Simulation summary

Task: estimate the SCAN result for the (100) face of ordered Sn0.5Si0.5O2 in P-42_1m, tetragonal (9.1 Å film).
Answer: conduction band minimum below the vacuum level 5.5 eV

Task: estimate the PBE result for the (010) surface of MgCd2ZnTe4 in Cm (9.2 Å film).
Answer: conduction band minimum below the vacuum level 3.7 eV

Task: estimate the HSE06@PBE result for the (10-10) face of silver chloride in P6_3mc, hexagonal (3.6 Å film).
Answer: conduction band minimum below the vacuum level 3.4 eV
In experiments on AgCl (Fm-3m), the electron affinity is 3 eV.

Q: What does PBEsol give for the (100) face of NbNO in I4_1md, tetragonal (7.8 Å film)?
A: The conduction band minimum below the vacuum level is 5.0 eV.

Task: estimate the LDA result for the (001) surface of stishovite (SiO2) in P42/mnm (4.0 Å film).
Answer: conduction band minimum below the vacuum level 5.0 eV
In the lab, SiO2 (amorphous) shows an electron affinity of 0.9 eV (298 K).

Task: estimate the r2SCAN+D3(BJ) result for the (110) surface of chalcopyrite CuAlS2 in I-42d (7.5 Å film).
Answer: conduction band minimum below the vacuum level 3.6 eV

Q: What does HSE03 give for a free-standing 2D crystal of β-H2NiO2 (4 layers)?
A: The conduction band minimum below the vacuum level is 1.2 eV.

Task: estimate the PBEsol result for a free-standing 2D crystal of ordered W0.5Mo0.5S1.25Se0.75 (remark: doubtful).
Answer: conduction band minimum below the vacuum level 3.6 eV

Task: estimate the vdW-DF2 result for a free-standing 2D crystal of indium(I) bromide in Cmcm, orthorhombic (1 layer).
Answer: conduction band minimum below the vacuum level 2.7 eV

Q: What does PBE give for a free-standing 2D crystal of rhombohedral tungsten disulfide (2 layers) (remark: doubtful)?
A: The conduction band minimum below the vacuum level is 3.8 eV.

Q: What does LAK give for the (10-10) face of magnesium telluride in P6_3mc, hexagonal (3.9 Å film)?
A: The conduction band minimum below the vacuum level is 2.6 eV.

Q: What does HSE06@PBE give for the (001) face of ordered Ge0.5Si0.5O2 in P-42_1m, tetragonal (11.1 Å film)?
A: The conduction band minimum below the vacuum level is 5.0 eV.

Task: estimate the HSEsol result for a free-standing 2D crystal of BiSb3Se3STe2 (remark: doubtful).
Answer: conduction band minimum below the vacuum level 5.0 eV

Q: What does PBE+D3(BJ) give for the (010) face of silver sulphide in Cmcm, orthorhombic (14.8 Å film)?
A: The conduction band minimum below the vacuum level is 4.2 eV.
When Ag2S (P21/c) is measured, the electron affinity is 3.66 eV.

Task: estimate the rev-vdW-DF2 result for the (010) face of ordered Sc0.5In0.5N in Pmmn, orthorhombic (9.1 Å film).
Answer: conduction band minimum below the vacuum level 3.0 eV

Task: estimate the PBE+D3(BJ) result for a free-standing 2D crystal of ordered In0.75Ga0.25Te0.5Se0.5 in Cm, monoclinic (1 layer) (remark: doubtful).
Answer: conduction band minimum below the vacuum level 4.4 eV